First-principles data

formula; symmetry; system; theory; remark; result
Ag2Cu(SO4)F2; Cm; (100) surface; r²SCAN; may be polar; surface energy 0.4 J/m2
GaCu5O4; #164; -; r²SCAN; -; "density 6.32 g/cm³; energy above competing phases 48 meV/atom; cohesive energy 4.23 eV/atom; states at Fermi level 0.17 per eV per atom"
LiRuGe; Cmcm; -; r²SCAN; -; "logarithmic mean energy of the phonons that couple in r2SCAN 18.9 meV; product of λ and the phonons' mean square energy in r2SCAN 157 meV²"
TbTiTaN4; P21/c; -; r²SCAN; -; volume 12 Å³/atom